compound & symmetry & case & theory & remark & result \\
\hline
ScAg5Si & No. 123 & keeping the ScPt5Si lattice & hybrid DFT (HSE06) & - & electronic density of states near the Fermi level (within about 0.2 eV) 0.391 states/eV per atom \\
Cs2K2OI2 & No. 139 & - & DFT (PBEsol) & doubtful & harmonic average of the effective mass of holes over crystal directions 2.473 m_e \\
Ta4MoC4 & No. 87 & - & DFT (r2SCAN) & - & lowest zone-center optical phonon frequency (negative if imaginary) 133.4 cm⁻¹ \\
ordered SnS1.5Te0.5 & No. 164 & - & rev-vdW-DF2 & - & calculated band gap Eg 0.36 eV \\
ZnIrF6 & No. 148 & - & MACE-MPA-0 (machine-learned potential) & - & lowest zone-center optical phonon frequency (negative if imaginary) 98.96 cm⁻¹ \\
Sr2CdO3 & No. 164 & - & DFT (r2SCAN) & - & lowest zone-center optical phonon frequency (negative if imaginary) 85.93 cm⁻¹; isotropic average of the lattice thermal conductivity tensor at 300 K 5.064 W/(m K); κph(300 K) perpendicular to the c axis 5.478 W/(m K); c-axis component of the lattice thermal conductivity tensor at 300 K 4.238 W/(m K); Tr(κL)/3 at 300 K with zero isotopic mass variance 5.098 W/(m K) \\
K2Li4PSb & No. 25 & - & hybrid DFT (HSE06) & - & calculated Eg (direct) 1.320 eV \\
CuAuZnPbSe4 & I-4 & - & PET-MAD-S 1.6 (machine-learned potential) & - & bulk modulus B 52 GPa \\
CaMgPt2O6 & R3 & - & DFT (PBEsol) & - & bulk modulus B 179 GPa \\
PtRh2 & I4/mmm & - & DFT (PBEsol) & - & Debye temperature from elastic constants 415.4 K \\
Ta3NbAs4S4 & Pm & - & DFT (r2SCAN) & - & enthalpy of formation -0.63 eV per atom \\
MnTeF & No. 156 & keeping the MnSeF lattice & LDA (VWN) & - & electronic density of states near the Fermi level (within about 0.2 eV) 0.391 states/eV per atom; mean magnitude of the group velocity on the Fermi surface 4.562 10⁵ m/s; near-EF spin polarization 43.49 %; maximum atom-resolved spin moment 3.832 μB \\
BeCdZn2Te4 & No. 8 & - & DFT (PBEsol) & - & low-frequency dielectric constant 11.0 \\
Ti4CuGa & I422 & - & PET-OMat-S (machine-learned potential) & - & lowest zone-center optical phonon frequency (negative if imaginary) 99.84 cm⁻¹ \\
Ga5Al3Sb4As4 & Amm2 & -1.5% uniaxial strain along [100] & B1WC & - & calculated Eg (direct) 0.901 eV \\
Cd2Sn2SSe3 & No. 156 & - & DFT (r2SCAN) & - & atomic volume 31.6 Å³ per atom \\